Calculated properties

ScInO$_2$ (R$\bar{3}$m, rhombohedral) by DFT (PBEsol) → lowest optical phonon at the zone centre (negative if imaginary) 97.14 cm⁻¹